InGaZnO$_{4}$ (P2/m, #10), Ga antisite on the Zn site complexed with a Zn vacancy (Ga$_{Zn}$–V$_{Zn}$), Ga and Zn ordered in rows, charge 0, spin 1/2, about Cs symmetry, nucleus: In with 6 O at 2.14 to 2.22 Å, 3.98 Å from the atom with the most spin
functional: PBEsol on HSE06 geometries
remark: this charge is never the stable one
quadrupole coupling eQVzz/h of ¹¹⁵In: 150 MHz
net spin on the atom (in its Voronoi cell): 0.000 electrons

c-In$_{2}$O$_{3}$, N incorporated on the O sublattice complexed with a F interstitial defect (N$_{O}$–F$_{i}$), charge -1, spin 1/2, about C1 symmetry, nucleus: In with 5 O at 2.11 to 2.24 Å and 1 N at 2.19 Å, 2.19 Å from the atom with the most spin
functional: DD-PBE0 on HSE06 geometries
remark: a lower, rearranged state exists
quadrupole coupling eQVzz/h of ¹¹⁵In: 208 MHz
net spin on the atom (in its Voronoi cell): -0.003 electrons